Simulation summary

compound, space group, system, functional, remark, principal ¹³⁹La hyperfine value (smallest in size) [MHz], principal ¹³⁹La hyperfine value (middle in size) [MHz], principal ¹³⁹La hyperfine value (largest in size) [MHz]
hexagonal La2O3, P-3m1, "vanadium (V, which isn't a vacancy) on La's site, charge +1, spin 1/2, about Cs symmetry, nucleus: La with 7 O at 2.32 to 2.73 Å, 3.39 Å from the atom with the most spin", HSE06 hybrid DFT, hardly checked against measurements for such a metal; the isotropic part lacks core polarization, 39.5, 41.4, 46.9